Sc3Co8In (P3m1) by r2SCAN → average QTAIM charge of Sc 1.49 e, average QTAIM charge of Co -0.57 e, average QTAIM charge of In 0.07 e
cobalt phosphoselenide (Pbca) by r2SCAN → bandgap pressure coefficient α_P 1.2 meV/GPa, calculated V(dE_g/dV) -0.16 eV, calculated rate of change of the minimum vertical gap with the natural logarithm of volume -0.55 eV, modulus of hydrostatic compression 138 GPa
HfTaW4 (F-43m) by r2SCAN → E_f -0.07 eV/atom
La4SnTe3 (I4/mmm) by r2SCAN+rVV10 → incompressibility 58 GPa
Sr2MgPt4In3 (P-4m2) by r2SCAN → interband imaginary permittivity ε″ at 0.5 eV 72, interband imaginary permittivity ε″ at 0.75 eV 57, interband imaginary permittivity ε″ at 1 eV 34, interband imaginary permittivity ε″ at 1.25 eV 24, interband imaginary permittivity ε″ at 1.5 eV 17, interband imaginary permittivity ε″ at 2 eV 12
ZnGaSn2 (R3m) by r2SCAN → cell volume per atom 23.5 Å³ per atom
NaFePO4 (Pnma) by r2SCAN+U → hole effective mass along the b axis 9.8 mₑ
K2NiF4-type Rb2MgF4 by r2SCAN + spin-orbit coupling → r2SCAN band gap with spin-orbit coupling 7.30 eV
ι-Ce7O12 by r2SCAN+U → logarithmic derivative of the magnetic moment with respect to volume 0.14, modulus of hydrostatic compression 147 GPa
SrMg2IrGa (P4/mmm) by r2SCAN → spectral extent of optical hyperbolicity 0.00 eV, average imaginary part of the interband relative permittivity (800–2500 nm) 6.1
Ba5Si2N6 (C2/c) by r2SCAN + spin-orbit coupling → spin-orbit-induced spin splitting in the valence band 0.00 meV, α (VB spin splitting) 0.00 eV Å, spin splitting of the conduction band 0.00 meV, spin-splitting strength α in the conduction band 0.00 eV Å
TlCuTiSe3 (P2_1/m) by r2SCAN → E above hull 7 meV per atom, cohesive energy of the solid 3.91 eV/atom, crystal density 6.59 g/cm³, SOC-corrected formation energy -0.841 eV/atom